formula, space group, method, net spin moment [μ_B/atom]
Be2CaN2, #139, r²SCAN, 0.00
O6Re2Sc, #136, r²SCAN, 0.00